DFT results

Crystal	Case	Method	ΔE relative to R3m [meV atom⁻¹]
moissanite-6H (silicon carbide)	initial structure: P63mc	Tersoff (force field)	0.00